DFT results

With r2SCAN, we obtain for Sb interface diffusion at the Ru(0001) ∥ TiN(111) CSL interface (Ti termination) (coincidence-site match of 16:13 surface cells, θ = 13.9°, TiN strain 0.3%, 0.3%) (remark: this method missed its lab check; an idealized interface) a vacancy-mediated migration barrier of substitutional Sb on Ru sites along [2-1-10], as an Sb–vacancy pair of 2.44 eV and a vacancy-mediated migration barrier of substitutional Sb on Ru sites along [01-10], as an Sb–vacancy pair of 2.44 eV.